Simulation summary

When RbTl2UBr8 (P2/m) is calculated with r2SCAN+rVV10 shifted to the HSE06 gap, the calculated blueshift of the absorption onset from the bandgap is 0.04 eV, the photon energy at which the direct absorption coefficient reaches 10 μm⁻¹ is 3.03 eV, the α_direct at λ = 589 nm is 5.5 per μm and the ideal solar cell efficiency η (thickness L = 0.5 μm, direct absorption) is 28.9 %.